{"formula": "wurtzite ZnTe", "sg": "P6_3mc", "case": "Fe_Zn, 25% Fe", "xc": "PBEsol+SOC", "remark": "doubtful: the moment doesn't fit the electron count, so bands are partly filled on this k-mesh", "M_tot per cell [μ_B]": 3.602, "highest spin moment of any atom [μ_B]": 3.094, "maximum absolute local orbital moment [μ_B]": 0.299}